When a Ti atom (bonded to 4 Cl, and to 2 O of the surface) of intact adsorbed TiCl4 on clean surface of InGaZnO4 in the amorphous phase (coverage 0.86 × 10¹⁴ cm⁻²) is calculated with r2SCAN on r2SCAN+rVV10 geometries (remark: one small patch, and a learned potential made the glass; less sure, as electrons probably drifted into a level that the hole pulls down), the Bader charge of Ti (with the core hole, counting its charge) is 1.87 e and the adsorbate's gain of Bader electrons with the core hole (which overstates the charge transfer) is 0.60.
We ran LDA on a parallel bilayer of H-WTe2 on H-MoTe2 in AbA CaC stacking (sites labeled bottom to top, uppercase for anions and lowercase for cations, strained to the same lattice parameter) (remark: not checked against measurements) and found that its energy relative to AbA BcB stacking is -3.48 meV per unit cell, its interlayer spacing between the facing atomic planes is 3.335 Å, its electrostatic potential step (vacuum above minus below) is 114.6 mV, its interlayer shear mode of rigid layers is 17.3 cm-1 and its interlayer breathing mode of rigid layers is 24.1 cm-1.
When a N interstitial defect in cubic tungsten (No. 229) (N at its preferred site, with 6 W in its coordination shell) is calculated with r²SCAN, the shortest N-W distance is 1.93 Å and the distance of N from the nearest ideal W site is 1.59 Å.
When an In atom (bonded to 6 O at 2.07 to 2.30 Å) in amorphous indium gallium oxide with an atomic In:Ga ratio of 1:1 (melt-quench model no. 2, without defects) is calculated with HSE06 on r2SCAN geometries (remark: such values missed their lab check, which had only other elements; a learned potential made the glass), the quadrupole coupling C_Q of ¹¹⁵In is -284 MHz.
We ran r²SCAN on Na on Al's site in zinc-blende AlP (F-43m) (remark: this charge state isn't settled) and found that its Bader charge of the Na atom (defect charge +1) is 0.83 e and its Bader charge of the Na atom (defect charge 0) is 0.79 e.
When Al/Ni-terminated NiAl(110) with adsorbed AlClI2 is calculated with detailed balance with unit sticking on r2SCAN+rVV10//rev-vdW-DF2 (remark: the same calculation in rev-vdW-DF2 missed its lab check on binding energies; a pose with a barely broken bond is lower; some starts fell apart, so it may be short-lived), the log10 of the desorption rate constant in s⁻¹ (200 °C) is -4.4, the log10 of the desorption rate constant in s⁻¹ (300 °C) is -0.7 and the log10 of the desorption rate constant in s⁻¹ (400 °C) is 1.9.
We ran ωB97M-V//ωB97X-D3(BJ) on the gas-phase dissociation MoCl(OEt)⁺ → MoCl + OEt⁺ (rearranged) (remark: not checked against measurements) and found that its dissociation energy at 0 K is 2.45 eV.
When the initial uptake of tricarbonyl(1,3-cyclohexadiene)ruthenium after the inhibitor butanal (100 Pa; a full layer wherever it stays) on pristine TiN(100) against an amorphous SiO2 surface carrying 4.1 OH groups per nm² (gas-phase precursor at a pressure of 10 Pa) is calculated with transition-state theory on r2SCAN+rVV10 (no better than guessing on published processes) (remark: this method missed its lab check on sticking probabilities; first steps on ideal surfaces, not a film's selectivity; one patch of a glass that a learned potential made; the limits are for a further step that takes 1 s or no time; the slab has a lower form; this approach missed its lab check on selectivity; uptake on SiO2 may be too low; uptake on TiN(100) may be too low), the lower limit of log10 of the uptake rate on TiN(100) over that on SiO2 (150 °C) is -53.1, the lower limit of log10 of the uptake rate on TiN(100) over that on SiO2 (250 °C) is -43.2, the lower limit of log10 of the uptake rate on TiN(100) over that on SiO2 (350 °C) is -36.4, the upper limit of log10 of the uptake rate on TiN(100) over that on SiO2 (150 °C) is -45.3, the upper limit of log10 of the uptake rate on TiN(100) over that on SiO2 (250 °C) is -34.5 and the upper limit of log10 of the uptake rate on TiN(100) over that on SiO2 (350 °C) is -29.4.